Task: estimate the an optimally tuned hybrid (PBE-based, with a spin-orbit correction) result for ordered SnSe₀.₅S₀.₅ [P2₁/m, No. 11].
Answer: theoretical direct–fundamental bandgap difference (optimally tuned hybrid functional) 0.45 eV